First-principles data

Calculations on Ba$_{2}$MgInZn$_{2}$Ga$_{4}$ [C222, #21] with OFR2 yield a formation energy of -0.41 eV/atom.

With EAM (force field), we obtain for Ti$_{2}$MoPt [Fm$\bar{3}$m, #225] a volume of 16.6 Å³/atom.

With r2SCAN, we obtain for BaSr$_{3}$Ca$_{2}$S$_{6}$ [Cm, #8] a volume of 26.9 Å³/atom.

Calculations on SnSi$_{2}$CGe$_{2}$ [I$\bar{4}$m2, #119] with HSE06 yield a calculated band gap of 0.00 eV.

Calculations on Cd$_{3}$Hg$_{3}$Se$_{5}$Te [P3m1, #156] with PET-OMAD-S (machine-learned potential) yield a lowest optical phonon at the zone centre (negative if imaginary) of 14.91 cm⁻¹.

With PBEsol, we obtain for YTiIrZn [F$\bar{4}$3m, #216] a lowest optical phonon at the zone centre (negative if imaginary) of 61.98 cm⁻¹.

With r2SCAN+D3(BJ), we obtain for InAl$_{5}$As$_{3}$P$_{3}$ [P3m1, #156] (ε$_{biax}$ = -1% in the (0001) plane) an energy relative to the unstrained cell of 2.584 meV/atom and a mean in-plane stress, positive in tension of -1.839 GPa.

With HSE06, we obtain for BaCaCuAg [Amm2] a density of states within about 0.2 eV of the Fermi level of 0.556 states/eV per atom and a mean Fermi velocity of 4.800 10⁵ m/s.